When C13H11N3OS in P-1 is calculated with r2SCAN+rVV10 shifted to the HSE06 gap, the n at 589 nm along the indicatrix axis 28° from the crystallographic c axis is 1.68, the refractive index at 589 nm in a direction 41° from the a axis is 1.94 and the n(589 nm) at 14° from the b axis is 2.03.